First-principles data

At the r2SCAN level, ordered CaIn₀.₅Ga₀.₅N(1 0 0) surface (P4mm, tetragonal) (half a layer of CaGaN termination above CaInN) shows a change in distance of the outermost Ca atoms from the slab midplane on relaxation of -0.23 Å, a change in distance of the outermost Ga atoms from the slab midplane on relaxation of -0.08 Å and a change in distance of the outermost N atoms from the slab midplane on relaxation of -0.31 Å.
According to r²SCAN+rVV10, the (010) surface of CH3O3PSn (P21/c) (ending in H over H and C, from the bulk band edges) has an IP of 5.85 eV.
At the r²SCAN+U+rVV10 level, MnPtCl₆ (C2, monoclinic) shows a total magnetic moment per atom of 0.62 Bohr magnetons per atom.
According to r²SCAN with HSE06 band edges, a strontium-on-calcium antisite defect (Sr_Ca) in ordered Sr₀.₂₅Ca₀.₇₅O (Pm3̄m, cubic) (growth conditions giving the lowest defect formation energy) has a defect formation energy at mid-gap of 0.03 eV.
According to r2SCAN, a (1 0 0) slab of MgP₂O₆ (magnesium metaphosphate) (C2/c, monoclinic) (2 O termination above P and O) has an ESS − EV (filled surface states) of 2.44 eV and a direction-averaged surface stress (tensile positive) of -0.3 N/m.
At the r2SCAN level, the (01-12) surface of SrZr(BO3)2 (R-3) (ending in O over B, O, O and SrZr) shows an energy of the lowest unoccupied surface state below the CBM of 0.15 eV and a direction-averaged surface stress (tensile positive) of 0.4 N/m.
At the r2SCAN level, La₂InSi₂(1 1 0) surface (Pbam, orthorhombic) (In termination above Si) shows a surface energy of 0.77 J/m2.
At the r²SCAN+U level, a (1 0 1) slab of VO (vanadium monoxide) (Pmmn, orthorhombic) (VO termination above VO) shows an energy of the lowest unoccupied surface state below the CBM of 1.46 eV and a direction-averaged surface stress (tensile positive) of 2.3 N/m.
According to r2SCAN, Sr3CaIrO6 (R-3c) has a total magnetic moment per atom of 0.09 Bohr magnetons per atom.
According to r²SCAN with HSE06 band edges, hydrogen at an interstitial site (Hᵢ) in CaAs₂O₆ (P3̄1m, trigonal) (remark: further charges may be stable) has a photoluminescence linewidth at room temperature for recombination of a valence-band hole with the defect in charge state -1 of 0.75 eV.
At the HSE06 level, magnesium substituting for silicon adjacent to aluminum substituting for silicon (Mg_Si–Al_Si) in low quartz (silica) (remark: the host may rearrange around Al_Si–Mg_Si(+1); the host may rearrange around Mg_Si(+1); a lower state of Mg_Si(+1) may be missing) shows an E_bind for Al_Si[0] + Mg_Si[+1] → (Al_Si–Mg_Si)[+1] (positive means attraction) of 1.96 eV.
At the r2SCAN level, the (110) surface of C15 ZrZn2 (Fd-3m) (ending in half a plane of Zn over ZrZn) shows an on-site magnetic moment μ of the outermost Zr atoms of 0.62 μB.